r2SCAN ΔSCF on r2SCAN+rVV10 geometries run on clean (0001)-oriented α-Al2O3 surface, surface Al atom (bonded to 3 O, and to Cl of the adsorbate; 0.6 Å above the adsorbate-free surface's top heavy atom; one of 3 alike) beside reacted PCl3 (split into P (on O) and 3 × Cl (on Al)), adsorbed at a surface density of 0.73 × 10¹⁴ per cm² (remark: its lab check passed, but had no case like this; its calibration, in a metal, may not carry over; other products may be lower) finished: core-level Al 2p3/2 binding energy (from the vacuum level of the adsorbate-free surface, calibrated to one measured line) = 78.80 eV